Calculated properties

CsReCl6 in C2/c by r²SCAN+rVV10 → total magnetic moment per atom 0.25 μB/atom
TaNbVO6 in #163 by r²SCAN+U → total magnetic moment per atom 0.00 μB/atom
CuFeRhO4 in #91 by r²SCAN+U → total magnetic moment per atom 0.57 μB/atom
SrMnSbO6 in P312 by r²SCAN+U → total magnetic moment per atom 0.22 μB/atom
Fe7Co4Ga in #2 by r2SCAN → total magnetic moment per atom 2.20 μB/atom
MgMn4O4F6 in #1 by r²SCAN+U → total magnetic moment per atom 0.00 μB/atom
Na4LiCe3Se8 in #166 by r²SCAN+rVV10 → total magnetic moment per atom 0.06 μB/atom
CoIr2Pd in #166 by r2SCAN → total magnetic moment per atom 0.00 μB/atom